DFT results

r2SCAN+SOC predicts that ZrMo6S8 (R-3) has a valence spin splitting of 0.00 meV, a valence spin splitting coefficient α of 0.00 eV Å, a conduction spin splitting of 0.00 meV and a conduction spin splitting coefficient α of 0.00 eV Å.
r2SCAN+SOC predicts that orthorhombic La3AsS6 (Cmc21) has a valence spin splitting of 1 meV and a conduction spin splitting of 21 meV.
r2SCAN+SOC predicts that rhombohedral BaSb2B2O7 (R32) has a valence spin splitting of 0.00 meV and a conduction spin splitting of 4 meV.
r2SCAN+SOC predicts that monoclinic MgBeSe2 (Cm) has a valence spin splitting of 0.00 meV, a valence spin splitting coefficient α of 0.15 eV Å and a conduction spin splitting of 0.00 meV.
r2SCAN+SOC gives C5H5BF4KNO (Pbcm) a valence spin splitting of 0.00 meV, a valence spin splitting coefficient α of 0.00 eV Å, a conduction spin splitting of 0.00 meV and a conduction spin splitting coefficient α of 0.00 eV Å.
r2SCAN+SOC gives hexagonal Ta3TeI7 (P63mc) a valence spin splitting of 0.00 meV, a conduction spin splitting of 0.00 meV and a conduction spin splitting coefficient α of 0.08 eV Å.
r2SCAN+SOC predicts that monoclinic NaTlP2O6 (C2/c) has a valence spin splitting of 0.00 meV, a valence spin splitting coefficient α of 0.00 eV Å, a conduction spin splitting of 0.00 meV and a conduction spin splitting coefficient α of 0.00 eV Å.
r2SCAN+SOC predicts that orthorhombic Cs3NbSe4 (Pnma) has a valence spin splitting of 0.00 meV, a valence spin splitting coefficient α of 0.00 eV Å, a conduction spin splitting of 0.00 meV and a conduction spin splitting coefficient α of 0.00 eV Å.
r2SCAN+SOC gives monoclinic K2ThCl6 (P21/c) a valence spin splitting of 0.00 meV, a valence spin splitting coefficient α of 0.00 eV Å, a conduction spin splitting of 0.00 meV and a conduction spin splitting coefficient α of 0.00 eV Å.
r2SCAN+SOC predicts that SrP2 (P21/c) has a valence spin splitting of 0.00 meV, a valence spin splitting coefficient α of 0.00 eV Å, a conduction spin splitting of 0.00 meV and a conduction spin splitting coefficient α of 0.00 eV Å.
r2SCAN+SOC gives cubic LiZrCoGe (F-43m) a valence spin splitting of 0.00 meV, a valence spin splitting coefficient α of 0.07 eV Å and a conduction spin splitting of 0.00 meV.
r2SCAN+SOC predicts that trigonal KHgAsCl6 (P312) has a valence spin splitting of 0.00 meV and a conduction spin splitting of 0.00 meV.